Computed values

Calculations on an In atom (bonded to 6 O; 3.41 Å from the defect) at an O vacancy holding one H (charge +1; as H on metal; the missing O was bonded to 1 In and 3 Ga; nearest metals Ga at 2.0 Å, Ga at 2.3 Å, Ga at 2.4 Å, In at 2.5 Å and Ga at 3.7 Å) in amorphous-phase InGaZnO4 with DFT-r2SCAN (remark: not checked against measurements; a learned potential made the glass; without the cell's charged background, about 0.2 eV higher per unit of positive charge; with the core hole its sign may differ) yield an initial-state In 1s binding-energy shift (relative to its element's mean in the defect-free film) of -0.21 eV and an initial-state In 1s binding-energy shift (relative to the same atom without the defect) of 0.08 eV.